Computed values

DFT (r2SCAN) gives a Zn atom (bonded to 4 O at 1.91 to 2.03 Å) in amorphous In-Zn oxide (In:Zn = 2:1) (defect-free, quenched sample 8) (remark: such values missed their lab check; a learned potential made the glass) a zinc-67 quadrupolar coupling C_Q of 21.4 MHz and an electric field gradient asymmetry parameter of 0.51.
ωB97M-V/SMD//B3LYP-D4 gives the wet-etch step in which HF in water breaks the Si-Ge bond of the SiGe cluster model Si(GeH3)(SiH3)(OH)-GeH3 (3 further explicit waters, etchant at 1 mol/L, an alternative to the lowest path found, associative path) (remark: this method missed its lab check; rough, as a constrained structure stands in for a saddle; ωB97M-V's barriers for Ge and SiGe are far above those from measured etch rates) a largest free energy barrier at 25 °C measured from the reactants or any preceding minimum of 75.0 kJ mol⁻¹.
r2SCAN+rVV10 predicts that CF2 adsorbed on hydroxylated monoclinic ZrO2(-111), with 2.3 terminal OH, 2.3 bridging OH and 2.3 H2O per nm² (coverage 0.75 per nm², reacted: CHF2 (with H from the surface, on O and Zr)) (remark: not checked against measurements; other products may be lower) has an energy of reactive adsorption from the gas phase, negative for exothermic adsorption of -3.45 eV.
DD-PBE0 on HSE06 geometries gives a pair made of an Al dopant on a Si site and a B dopant on a C site in 4H-CSi (4H polytype, charge +1, spin 1/2, on the hexagonal site of Si and the quasi-cubic site of C, about Cs symmetry, nucleus: Si with 3 C at 1.87 to 1.90 Å and 1 B at 1.93 Å, 1.93 Å from the atom with the most spin) (remark: this charge is never the stable one; probably depends on the cell's size; the isotropic part lacks core polarization) a Fermi-contact hyperfine coupling a for silicon-29 of 10.3 MHz and an anisotropic ²⁹Si hyperfine constant b (A∥ = a + 2b) of 0.43 MHz.
r2SCAN+rVV10 gives calcium- and silicon-codoped wurtzite GaN, with 8.33% and 8.33% of cation sites occupied, respectively ((0001) film at 0% biaxial strain, one quasi-random Ga40Ca4Si4N48 cell, single domain) a clamped-ion term e33^(0) of -0.82 C/m2, an internal-strain part of the piezoelectric stress constant e33 of 1.61 C/m2 and a clamped-ion elastic constant C33 of 436 GPa.
DFT-PBEsol predicts that the band of the symmetric Si-C stretch of CH3 bonded to Si (one mode per cell) at the reacting site after the step SiMe3(NMe2) → SiMe3* + NMe2* on bare silver (111) substrate (1.2 nm² cell) (remark: not checked against measurements; the product may have lower forms) has a per-cell infrared absorption intensity for light polarized normal to the surface of 8.3 km/mol.
r2SCAN+rVV10 gives a gain peak (mostly the O-H stretch of OH bonded to Hf) in the infrared difference spectrum (after less before, reacting groups only, field normal to the surface, 20 cm-1 line width) of the step (O)2Hf(NEtMe)2* + H2O → (O)2Hf(NEtMe)(OH)* + HNEtMe (earlier: Hf(NEtMe)4 binds at O-H and loses NEtMe as HNEtMe, then the grafted group loses NEtMe as HNEtMe to another O-H) on a-SiO2 (4.1 OH/nm²) (1.5 nm² cell) (remark: such values missed their lab check in r2SCAN+rVV10; one small patch, and a learned potential made the glass; the product may have lower forms) a harmonic normal-mode frequency of 3909 1/cm.
r2SCAN ΔSCF on r2SCAN+rVV10 geometries predicts that a C atom (in C4H10Al; bonded to 3 H and C; one of 2 alike) of the adsorbed product of the step AlEt3 → AlEt2* + Et* on clean (100) surface of TiN (coverage 0.86 per nm²) (remark: not checked against measurements; the product may have lower forms; the hole is probably overscreened in this small cell) has a core-level C 1s binding-energy shift (relative to C bonded to 3 H and C in gaseous AlEt3, after adding the adsorbate-free surface's work function) of -2.18 eV and a final-state (screening) part of the C 1s shift (relative to C bonded to 3 H and C in gaseous AlEt3, after adding the adsorbate-free surface's work function) of -1.82 eV.
RPBE on r2SCAN geometries gives Rh diffusion via vacancies in MoSi2 (space group I4/mmm) (on Mo's site, paired with a vacancy of Mo) (remark: not checked against measurements; may not be converged with the cell's size) a solute–vacancy binding energy (positive = attractive) of 0.18 eV.
r2SCAN+rVV10 on rev-vdW-DF2 geometries predicts that an ordered monolayer of the carboxylic acid C13H26O2 (R-COOH → RCOO* + ½ H2, R = dodecyl) on bare β-Mo2N(001) (5.54 molecules per nm², 1 per cell) (remark: not checked against measurements; r2SCAN+rVV10's magnetism here may be an artefact; the uncoated surface has a lower, rebuilt form) has a per-molecule reaction energy ΔE_r (from the uncoated surface and gaseous reactant, ΔE_r < 0 favorable) of -3.56 eV.
PBEsol ΔSCF on r2SCAN+rVV10 geometries gives a C atom (in CH3; bonded to 3 H, and to 3 W of the surface; one of 2 alike) of the adsorbed product of the step AlMe2* → AlMe* + Me* (earlier: AlMe3 monomer dissociates at its bond to Me) on bare W(110) (coverage 0.88 per nm²) (remark: its lab check passed, but had no case like this; the product may have lower forms) a BE(C 1s) relative to the Fermi edge with single-line experimental calibration of 284.56 eV.
RPBE//rev-vdW-DF2 gives the reaction SiH2I2* → SiH2I* + I* on Si-terminated CoSi2(111) precovered with 1.8 PF3 per nm² (1.12 nm² cell) an E_a of the reverse step, with the products adsorbed apart as the reference of 1.49 eV and an E_TS(covered) − E_TS(clean), both relative to the gas phase of 0.09 eV.